DFT results

V₄Au₂CN [P3̄m1], B_C, 1 in every 4 substituted by HSE03 -> electronic DOS in a window of about ±0.4 eV centered on the Fermi energy 0.520 states/eV per atom
In₄S₂Se₃Te [Pm], freestanding sheet, 1-layer by LDA -> computed VBM–CBM gap 0.20 eV
TiTa₅NiPt [Pmm2] by GGA-PBEsol -> atomic volume 16.2 Å³/atom
Ti₄Nb₃Pt₂ [P3̄m1], (0001) surface, 8.4 Å thick by r²SCAN+SOC -> surface formation energy 3.74 J m⁻²
SnGe₁₁ [R3], N_Ge (site 2 of 7), 1 in every 44 substituted by GGA-PBEsol -> energy of substitution 2.13 eV
CoIn₂ [Fddd], (010) surface, 7.0 Å thick by PBEsol+DMFT -> computed VBM–CBM gap 0.00 eV
ordered GeSe₀.₂₅Te₀.₇₅ [P2/c], (110) surface, 10.4 Å thick by HSE06 (remark: doubtful: the cells may differ in a second way, such as a distortion that only some of them made, so their differences needn't come from the stated change) -> computed VBM–CBM gap 1.26 eV
BaInO₃ [Pm3̄m], neutral V_Ba, 35 atoms per supercell, pure elements as reference by GGA-PBEsol -> defect formation energy 9.32 eV